Simulation summary

cubic IrMn2 (space group Fd-3m, no. 227) / BEEF-vdW / magnetic moment 0.70 μ_B/atom